Computed values

According to GGA-PBEsol, Cl diffusion in bulk W (remark: the same calculation in r2SCAN missed its lab check) has a migration barrier of the pair of substitutional Cl and a vacancy on W sites of 2.60 eV and a migration barrier of the Cl interstitial or interstitialcy of 0.08 eV.